compound & space group & case & functional & work function [eV] \\
\hline
BaCu$_2$Si & Pmmn & (001) surface & DFT (r2SCAN) & 2.00 \\